Calculated properties

## alpha-Mg$_{2}$GeO$_{4}$
HSE06 results
theoretical least direct gap: 5.47 eV
theoretical band gap with spin-orbit coupling: 5.47 eV
lab value: Mg2GeO4 (spinel, Fd-3m): optical gap 5.1 eV (film, spectroscopic ellipsometry)